DFT results

When Re adatom on a free-standing 1H-MoSe2 monolayer with a V_Se2 column vacancy (top and bottom Se of the same column missing) (adsorption site, 79-atom periodic sheet) is calculated with HSE06+rVV10 on r²SCAN+rVV10 geometries, the E_HOMO vs. vacuum level on the side with the atom is -5.12 eV and the absolute LUMO level on the vacuum scale, atom side is -4.48 eV.

We ran HSE06+rVV10 on r²SCAN+rVV10 geometries on Na single atom on free-standing 1L 1H-MoS2 with an opposite-face S divacancy at minimum separation, at 6% biaxial tensile strain (adsorption site, 79-atom periodic sheet) and found that its E_HOMO vs. vacuum level on the side with the atom is -5.67 eV and its absolute LUMO level on the vacuum scale, atom side is -4.83 eV.